{"formula": "the reaction Al(CH3)3Cl* → Al(CH3)3* + Cl* on Al-terminated Al3Ta(110) precovered with 8.6 C per nm²", "case": "1.4 nm² cell", "xc": "harmonic transition-state theory on r2SCAN+rVV10//rev-vdW-DF2", "remark": "the same calculation in rev-vdW-DF2 missed its lab check on clean surfaces' barriers; the surface itself rearranges; the layer rearranges into a lower form than its reference; the layer has a lower arrangement that the search missed; counts from the reactant's rearranged layer; may include a further rebuilding of the surface", "log10(k1/s⁻¹), forward step, T = 200 °C": 8.3, "log10(k1/s⁻¹), forward step, T = 300 °C": 9.3, "log10(k1/s⁻¹), forward step, T = 400 °C": 10.0}
{"formula": "isolated Na atom on Cl–Si(111) with one Cl bonded to every outermost Si atom", "xc": "transition-state theory on HSE06//r2SCAN+rVV10 with r2SCAN+rVV10's prefactor", "remark": "the same calculation in r2SCAN+rVV10 missed its lab check on barriers; the program warned about an electronic state; may depend on the cell and k-mesh; only a scale, as the barrier is under 3 kT", "jump rate per path along the easiest diffusion direction at 400 °C [s⁻¹]": 2.3e+11}
{"formula": "a-InGaO (In:Ga = 1:2)", "case": "O atom (bonded to 1 In and 2 Ga; 3.76 Å from the defect) at an O vacancy holding one H (charge -1; as H on metal; the missing O was bonded to 2 In and 2 Ga; nearest metals In at 1.8 Å, Ga at 2.0 Å, In at 2.1 Å, Ga at 2.5 Å and Ga at 3.7 Å)", "xc": "HSE06 on r2SCAN geometries", "remark": "such values missed their lab check; a learned potential made the glass; metals trap two of the electrons, and in HSE06 such forms are almost never as stable as charge +1", "¹⁷O NMR quadrupolar coupling parameter C_Q [MHz]": 5.46}
{"formula": "amorphous In-Ga oxide (In:Ga = 3:1)", "case": "In atom (bonded to 6 O at 2.06 to 2.36 Å), defect-free, quenched sample 8", "xc": "r2SCAN meta-GGA", "remark": "such values missed their lab check, which had only other elements; a learned potential made the glass", "indium-115 quadrupolar coupling C_Q [MHz]": -206, "ηQ": 0.60}
{"formula": "wurtzite AlN", "sg": "P63mc", "case": "Pt on Al's site, charge 0, spin 3/2, about C3v symmetry, nucleus: N with 4 Al at 1.89 to 1.91 Å, 3.11 Å from the atom with the most spin", "xc": "r2SCAN on HSE06 geometries", "CQ(¹⁴N) [MHz]": 0.06, "atomic spin population (Voronoi partitioning) [electrons]": 0.030}
{"formula": "fluorite CoSi₂ Σ17 (1 5̄ 5)/(7̄ 1̄ 1) asymmetric 61.9° grain boundary doped with interstitial carbon", "case": "site ranked 2 of 107 from the most stable by a learned potential, 0.99 solute atoms per nm²", "xc": "DFT (PBEsol)", "remark": "not checked against measurements; may depend on the cell's size", "ΔE_seg relative to the lowest-energy bulk site in CoSi₂ (negative values favor segregation) [eV]": -0.53}
{"formula": "amorphous In-Zn oxide (In:Zn = 2:1)", "case": "Zn atom (bonded to 4 O; 3.68 Å from the defect) at interstitial H (charge -1; as H on metal; nearest metals In at 1.8 Å, In at 1.9 Å, In at 3.0 Å, In at 3.4 Å and Zn at 3.7 Å)", "xc": "r2SCAN meta-GGA", "remark": "such values missed their lab check; a learned potential made the glass; usually not the lowest form at this charge; includes a lasting rearrangement of the glass", "⁶⁷Zn quadrupole coupling constant (C_Q) [MHz]": 32.2, "ηQ": 0.24}
{"formula": "wurtzite ZnO(0001) sandwiched between short-circuited W-terminated WN(0001) electrodes", "case": "8 cation planes thick, NiAs-type WN strained to fit the film, single domain, at the interface that the polarization points away from", "xc": "r2SCAN+rVV10", "remark": "not checked against measurements; an interface reacted; the film reconstructed here", "number of contacts from film O to electrode W, normalized by interface area [per nm²]": 33.3, "min. contact length (film O to electrode W) [Å]": 2.03, "avg. contact length, film O to electrode W [Å]": 2.04, "number of contacts from film Zn to electrode W, normalized by interface area [per nm²]": 11.1, "min. contact length (film Zn to electrode W) [Å]": 2.76, "avg. contact length, film Zn to electrode W [Å]": 2.78}